Calculated properties

At the DD-r²SCAN level, the (V_{Ga}–Ca_{Ga}) defect complex in wurtzite GaN [#186] (M_tot = 2 μ_B at q = -2, M_tot = 1 μ_B at q = -3) (remark: one charge is never the lowest (negative U); the pair isn't bound at some charges) shows a trap level E_t − E_v (2-/3-) of 2.34 eV and a trap depth E_c − E_t (2-/3-) of 1.35 eV.
According to HSE06, the point defect Pd_{Ga} in zinc-blende GaAs [#216] (most favourable atomic arrangement for each defect charge) (remark: the spin is unsure) has a trap level E_t − E_v (0/-) of 0.61 eV, a dε(0/-1)/dP, referenced to the VBM of -1 meV/GPa and a pressure dependence of the (0/-1) level depth below E_C, d(E_C − E_T)/dP of 118 meV/GPa.
At the HSE06 level, the point defect Al_{As} in zinc-blende AlAs (M_tot = 2 μ_B at q = 0, M_tot = 1 μ_B at q = -1) shows a trap level E_t − E_v (0/-) of 1.15 eV and a trap depth E_c − E_t (0/-) of 0.93 eV.
At the HSE06 level, vanadium (V, which isn't a vacancy) on Ti's site in rhombohedral BaTiO3 [R3m] (remark: less sure for a partly filled d or f shell; a charge may not be stable; the carriers may be the host's own; the host's gap is unsure; this method missed its lab check) shows a trap level E_t − E_v (2-/3-) of 3.46 eV and a trap depth E_c − E_t (2-/3-) of 0.69 eV.
At the DD-RSH-CAM level, Au on Ge's site in α-quartz GeO2 [P3121] (remark: spin-orbit coupling matters here, and is left out; less sure for a partly filled d or f shell; the host's gap may be too wide) shows a trap level E_t − E_v (0/-) of 3.88 eV, a trap depth E_c − E_t (0/-) of 4.49 eV, a trap level E_t − E_v (-/2-) of 6.63 eV, a trap depth E_c − E_t (-/2-) of 1.74 eV, a trap level E_t − E_v (2-/3-) of 7.27 eV and a trap depth E_c − E_t (2-/3-) of 1.11 eV.
According to r²SCAN with HSE06 band edges, the point defect C_{Ga} in ordered Ga0.25Al0.75P [#215] (chemically ordered alloy) (remark: a charge may not be stable; this method missed its lab check) has a trap level E_t − E_v (+/0) of 1.62 eV, a trap depth E_c − E_t (+/0) of 0.68 eV, a trap level E_t − E_v (0/-) of 1.78 eV and a trap depth E_c − E_t (0/-) of 0.52 eV.
According to PBEsol on r²SCAN geometries, an extra Ni atom in borophosphosilicate glass with three B and two P to 14 Si (mean over cells' lowest sites) (remark: not checked against measurements; the glass is a bond-switching model) has a trap level E_t − E_v (2+/+) of 0.63 eV.
According to HSE06, the point defect Ru_{i} in MgAl2O4 spinel [#227] (remark: a lower state may be missing; less sure for a partly filled d or f shell; the host's gap may be too narrow; this method missed its lab check) has a trap level E_t − E_v (3+/2+) of 2.54 eV, a trap depth E_c − E_t (3+/2+) of 4.64 eV, a trap level E_t − E_v (0/-) of 5.55 eV, a trap depth E_c − E_t (0/-) of 1.63 eV, a trap level E_t − E_v (-/2-) of 6.55 eV and a trap depth E_c − E_t (-/2-) of 0.64 eV.
At the r2SCAN level, the (Si_{N}–Mg_{Si}) defect complex in β-Si3N4 (N site with Si coordination number 3 and average bond distance 1.74 Å, supercell moment 1 μB for charge +2, 0 μB for charge +1, metastable atomic arrangement for charge +1) (remark: it has rearranged away from the named sites; this method missed its lab check) shows a trap level E_t − E_v (2+/+) of 2.61 eV and a trap depth E_c − E_t (2+/+) of 2.38 eV.
At the DD-RSH-CAM level, Cd on B's site in cubic BAs [F-43m] (remark: not converged with the cell's size; this method missed its lab check) shows a trap level E_t − E_v (+/0) of 0.18 eV, a trap depth E_c − E_t (+/0) of 1.61 eV, a trap level E_t − E_v (0/-) of 0.57 eV and a trap depth E_c − E_t (0/-) of 1.22 eV.
According to r²SCAN+rVV10 with HSE06 band edges, Rh on Al's site in Al2SbAs [P-4m2] (an ordered alloy) (remark: spin-orbit coupling matters here, and is left out; less sure for a partly filled d or f shell) has a trap level E_t − E_v (+/0) of 0.34 eV, a trap depth E_c − E_t (+/0) of 0.99 eV, a trap level E_t − E_v (0/-) of 1.17 eV and a trap depth E_c − E_t (0/-) of 0.17 eV.
At the DD-PBE0 on r²SCAN geometries level, interstitially incorporated Mo in amorphous Y2O3 (lowest-energy site per supercell, averaged over supercells) (remark: not checked against measurements; a learned potential made the glass; charge or spin leaves the guest in some cells) shows a trap level E_t − E_v (+/0) of 4.80 eV.